With PBEsol on HSE06 geometries, we obtain for Al on Zn's site next to a vacancy of Zn in InGaZnO4 (P2/m) (Ga and Zn ordered in rows, charge 0, spin 1/2, about C1 symmetry, nucleus: In with 6 O at 2.10 to 2.28 Å, 4.62 Å from the atom with the most spin) (remark: this charge is never the stable one; the isotropic part lacks core polarization) an isotropic hyperfine coupling constant a_iso for ¹¹⁵In of -45.9 MHz and an anisotropic ¹¹⁵In hyperfine interaction constant b (A∥ = a + 2b) of 1.29 MHz.

Calculations on Mg on In's site next to a vacancy of In in bixbyite In2O3 (Ia-3) (charge 0, spin 1, on the In site with 6 O at a mean 2.18 Å and the In site with 6 O at a mean 2.19 Å, about C1 symmetry, nucleus: In with 5 O at 2.09 to 2.16 Å, 3.71 Å from the atom with the most spin) with r2SCAN on HSE06 geometries (remark: the isotropic part lacks core polarization) yield an isotropic hyperfine coupling constant a_iso for ¹¹⁵In of -9.97 MHz and an anisotropic ¹¹⁵In hyperfine interaction constant b (A∥ = a + 2b) of 0.72 MHz.